tetragonal Cs$_{3}$MnI$_{5}$ [I4/mcm, tetragonal]
functional: r2SCAN+U+rVV10
density: 4.34 g/cm³
energy above competing phases: 0 meV/atom

Au2Sn2O3 [P-1]
functional: r2SCAN+rVV10
density: 10.96 g/cm³
energy above competing phases: 41 meV/atom
cohesive energy: 4.53 eV/atom
states at Fermi level: 0.12 per eV per atom

tetragonal FeRh$_{2}$Al$_{3}$ [P4/mmm, tetragonal]
functional: r2SCAN meta-GGA
formation energy: -0.84 eV per atom

RbLi3TiS4 [P2_1/m, No. 11]
functional: HSEsol
calculated least direct gap: 3.54 eV
calculated band gap with spin-orbit coupling: 3.49 eV
density: 2.18 g/cm³
energy above competing phases: 35 meV/atom

monoclinic SrRh$_{2}$Se$_{4}$ [P2$_{1}$/m, monoclinic]
functional: r2SCAN meta-GGA
formation energy: -0.99 eV per atom

rhombohedral Li$_{6}$Mn$_{9}$Rh$_{7}$O$_{32}$ [R-3m, rhombohedral]
functional: r2SCAN+U
formation energy: -1.69 eV per atom

monoclinic AgAlTi$_{2}$O$_{6}$ [C2/m, monoclinic]
functional: r2SCAN meta-GGA
volume: 10.9 Å³ per atom

monoclinic NiAuO$_{2}$(NO$_{3}$) [P2$_{1}$/c, monoclinic]
functional: r2SCAN+rVV10
volume: 11.1 Å³ per atom

orthorhombic CuAlSeS [Pna2$_{1}$, orthorhombic]
functional: HSE06 hybrid DFT
magnetic moment: 0.00 μB per atom

orthorhombic Fe$_{2}$GeO$_{5}$ [Pnnm, orthorhombic]
functional: HSE06 hybrid DFT
calculated band gap: 3.67 eV

Pb2HfReO6 [C2/m]
functional: r2SCAN meta-GGA
bulk modulus: 187 GPa

monoclinic CsFeO$_{2}$ [P2$_{1}$, monoclinic]
functional: r2SCAN meta-GGA
density: 4.56 g/cm³
energy above competing phases: 67 meV/atom
cohesive energy: 4.48 eV/atom